Computed values

Formula  Space group  Method  Result
NbFeGe  Pnma, no. 62  r2SCAN  average Bader volume per Nb atom 14.8 Å3; average Bader volume per Fe atom 12.4 Å3; average Bader volume per Ge atom 17.0 Å3
Lu<sub>5</sub>Pt<sub>3</sub>  P6<sub>3</sub>/mcm, no. 193  r2SCAN  average Bader volume per Lu atom 16.8 Å3; average Bader volume per Pt atom 30.9 Å3
SrPt<sub>2</sub>AlSi  I-4m2, no. 119  r2SCAN  average Bader volume per Sr atom 17.5 Å3; average Bader volume per Pt atom 29.4 Å3; average Bader volume per Al atom 6.7 Å3; average Bader volume per Si atom 13.6 Å3
Mg<sub>2</sub>Sn<sub>3</sub>O<sub>8</sub>  C2/m, no. 12  r2SCAN  average Bader volume per Mg atom 5.4 Å3; average Bader volume per Sn atom 10.0 Å3; average Bader volume per O atom 15.1 Å3
Ti<sub>3</sub>AuZn<sub>2</sub>  P4/mmm, no. 123  r2SCAN  average Bader volume per Ti atom 11.9 Å3; average Bader volume per Au atom 22.1 Å3; average Bader volume per Zn atom 18.8 Å3
Nb<sub>2</sub>Ni<sub>2</sub>In  P4<sub>2</sub>/mnm, no. 136  r2SCAN  average Bader volume per Nb atom 14.7 Å3; average Bader volume per Ni atom 14.2 Å3; average Bader volume per In atom 18.7 Å3
Rb<sub>2</sub>LiBiF<sub>6</sub>  Fm-3m, no. 225  r2SCAN  average Bader volume per Rb atom 24.4 Å3; average Bader volume per Li atom 3.1 Å3; average Bader volume per Bi atom 16.5 Å3; average Bader volume per F atom 15.7 Å3
SrAgAs  P6<sub>3</sub>/mmc, no. 194  r2SCAN  average Bader volume per Sr atom 19.3 Å3; average Bader volume per Ag atom 24.1 Å3; average Bader volume per As atom 31.3 Å3
ScCu<sub>5</sub>Ga<sub>2</sub>  P4/mmm, no. 123  r2SCAN  average Bader volume per Sc atom 10.2 Å3; average Bader volume per Cu atom 13.4 Å3; average Bader volume per Ga atom 15.2 Å3
C<sub>10</sub>H<sub>12</sub>O<sub>14</sub>Y<sub>2</sub>  P-1, no. 2  r2SCAN+rVV10  average Bader volume per Y atom 12.1 Å3; average Bader volume per H atom 4.4 Å3; average Bader volume per C atom 6.4 Å3; average Bader volume per O atom 15.5 Å3
C<sub>2</sub>H<sub>12</sub>Cl<sub>6</sub>N<sub>6</sub>Sn  C2/c, no. 15  r2SCAN+rVV10  average Bader volume per Sn atom 12.4 Å3; average Bader volume per C atom 4.4 Å3; average Bader volume per N atom 16.4 Å3; average Bader volume per H atom 3.1 Å3; average Bader volume per Cl atom 30.7 Å3
Na3Sc2NpS6  C2/m  r2SCAN  average Bader volume per Na atom 9.2 Å3; average Bader volume per Sc atom 10.3 Å3; average Bader volume per Np atom 20.2 Å3; average Bader volume per S atom 31.5 Å3
K<sub>10</sub>PbHf<sub>3</sub>Mo<sub>12</sub>O<sub>48</sub>  R-3, no. 148  r2SCAN  average Bader volume per K atom 20.9 Å3; average Bader volume per Pb atom 21.2 Å3; average Bader volume per Hf atom 9.9 Å3; average Bader volume per Mo atom 11.0 Å3; average Bader volume per O atom 17.7 Å3
BHSe  C2/m  r2SCAN+rVV10  average Bader volume per B atom 5.4 Å3; average Bader volume per H atom 10.6 Å3; average Bader volume per Se atom 28.1 Å3
SbF<sub>3</sub>  Pnma, no. 62  r2SCAN+rVV10  average Bader volume per Sb atom 17.2 Å3; average Bader volume per F atom 14.6 Å3
LaRhAuGe<sub>2</sub>  P4/nmm, no. 129  r2SCAN  average Bader volume per La atom 21.4 Å3; average Bader volume per Rh atom 20.3 Å3; average Bader volume per Au atom 22.5 Å3; average Bader volume per Ge atom 17.3 Å3
Tl<sub>2</sub>Cu<sub>2</sub>MnTe<sub>4</sub>  C2/m, no. 12  r2SCAN+rVV10  average Bader volume per Tl atom 29.2 Å3; average Bader volume per Cu atom 14.2 Å3; average Bader volume per Mn atom 13.2 Å3; average Bader volume per Te atom 33.9 Å3
monoclinic ilvaite CaFe<sub>3</sub>Si<sub>2</sub>O<sub>8</sub>(OH)  -  r2SCAN+U  average Bader volume per Ca atom 11.6 Å3; average Bader volume per Fe atom 8.8 Å3; average Bader volume per H atom 1.5 Å3; average Bader volume per Si atom 2.9 Å3; average Bader volume per O atom 13.7 Å3
CsRbPo4  P4/mmm  r2SCAN+rVV10  average Bader volume per Cs atom 41.0 Å3; average Bader volume per Rb atom 30.8 Å3; average Bader volume per Po atom 46.6 Å3
La6IrS5  C2/m  r2SCAN+rVV10  average Bader volume per La atom 22.2 Å3; average Bader volume per Ir atom 33.7 Å3; average Bader volume per S atom 28.2 Å3
Ba<sub>6</sub>RhAg<sub>2</sub>Au  P2<sub>1</sub>/c, no. 14  r2SCAN  average Bader volume per Ba atom 36.9 Å3; average Bader volume per Rh atom 41.0 Å3; average Bader volume per Ag atom 52.1 Å3; average Bader volume per Au atom 45.6 Å3
Ca2Ir3Si5  C2/c  r2SCAN  average Bader volume per Ca atom 12.2 Å3; average Bader volume per Ir atom 24.2 Å3; average Bader volume per Si atom 13.6 Å3
Pr<sub>2</sub>(I<sub>2</sub>O<sub>6</sub>)(IO<sub>3</sub>)<sub>4</sub>  P2<sub>1</sub>/c, no. 14  r2SCAN  average Bader volume per Pr atom 16.7 Å3; average Bader volume per I atom 16.5 Å3; average Bader volume per O atom 15.3 Å3
La<sub>2</sub>Y<sub>2</sub>Ag  I4/mmm, no. 139  r2SCAN  average Bader volume per La atom 36.7 Å3; average Bader volume per Y atom 24.0 Å3; average Bader volume per Ag atom 33.8 Å3
PdCm<sub>4</sub>O<sub>7</sub>  P-1, no. 2  r2SCAN  average Bader volume per Pd atom 16.9 Å3; mean atomic basin volume of curium from Bader analysis 17.1 Å3; average Bader volume per O atom 13.0 Å3
Y<sub>2</sub>RuGa<sub>8</sub>  P4/mmm, no. 123  r2SCAN  average Bader volume per Y atom 15.1 Å3; average Bader volume per Ru atom 19.6 Å3; average Bader volume per Ga atom 19.1 Å3
Sr5AuIn4  P4/mmm  r2SCAN  average Bader volume per Sr atom 21.4 Å3; average Bader volume per Au atom 39.5 Å3; average Bader volume per In atom 43.8 Å3
Sc<sub>2</sub>IrPt  P4/mmm, no. 123  r2SCAN  average Bader volume per Sc atom 9.8 Å3; average Bader volume per Ir atom 24.8 Å3; average Bader volume per Pt atom 24.2 Å3
Sc<sub>3</sub>Co<sub>7</sub>B<sub>2</sub>  R-3m, no. 166  r2SCAN  average Bader volume per Sc atom 10.5 Å3; average Bader volume per Co atom 13.6 Å3; average Bader volume per B atom 8.5 Å3
VS<sub>2</sub>I<sub>2</sub>  P-1, no. 2  r2SCAN+rVV10  average Bader volume per V atom 9.8 Å3; average Bader volume per S atom 23.5 Å3; average Bader volume per I atom 40.3 Å3
La<sub>2</sub>WC<sub>2</sub>  P4<sub>2</sub>/mnm, no. 136  r2SCAN  average Bader volume per La atom 22.3 Å3; average Bader volume per W atom 18.0 Å3; average Bader volume per C atom 14.1 Å3
BaV<sub>10</sub>S<sub>16</sub>  P-1, no. 2  r2SCAN  average Bader volume per Ba atom 27.1 Å3; average Bader volume per V atom 9.5 Å3; average Bader volume per S atom 23.6 Å3